TaMo4S6Se4 [Cm], P substituting for Se (site 2 of 4), 1 in 8 by HSE06+D3(BJ) → substitution energy 1.4 eV
NbMoCr4 [F-43m, cubic], vanadium substitutional on molybdenum, 1 in every 4 substituted by r²SCAN → substitution energy -0.2 eV